Task: estimate the r2SCAN meta-GGA result for SrAg5In2 (Immm).
Answer: nearest-neighbour bond length d(Ag–In) 2.76 angstrom and nearest-neighbour bond length d(Sr–Ag) 3.48 angstrom